Computed values

With HSE06+D3, we obtain for BaBi2O4 [R-3m] a lattice constant a of 4.010 Å, a lattice constant c of 30.99 Å, a density of 7.148 g/cm³ and a mean distance to the nearest neighbour of 2.188 Å. With DFT (r2SCAN), we obtain for rhombohedral MgTcF6 [R-3] (remark: doubtful: two programs disagree under PBEsol) a volume of 12.8 Å³ per atom.